Computed values

With r2SCAN meta-GGA, we obtain for Ag1 O5 P1 Pu1 (#15) a heat of formation of -2.4 eV per atom. With r2SCAN+rVV10 shifted to the HSE06 gap, we obtain for Rb2 S3 Si1 (#12) a n(0) of 1.89, an electronic contribution to the dielectric constant of 3.59, an index of refraction at 589 nm of 1.94, a double refraction at long wavelengths of 0.088, a birefringence value (Δn) at λ = 589 nm of 0.102 and an Abbe number Vd of 26.